We ran RPBE on HBr on the 0.25 ML hcp-O (2×2) precovered Ru(0001) surface (coverage 0.99 per nm², intact) (remark: at best metastable, as a reacted form is lower in r2SCAN+rVV10) and found that its d_min(Br_ads-Ru_surf) is 2.79 Å. We ran r2SCAN+rVV10 on SiBr4 on the bare RuAl(110) surface (coverage 1.00 per nm², intact) (remark: at best metastable, as a reacted form is lower in r2SCAN+rVV10) and found that its d_min(Br_ads-Ru_surf) is 2.65 Å and its largest adsorption-induced change in Br-Si bond length is 0.047 Å.